When an O atom (bonded to 2 In and 1 Ga at 1.83 to 2.12 Å) in amorphous InGaZnO₄ cooled from the melt at 3 K/ps (pristine structure from quench run 7) is calculated with LAK on r2SCAN geometries (remark: such values missed their lab check; a learned potential made the glass), the C_Q(¹⁷O) is 4.88 MHz.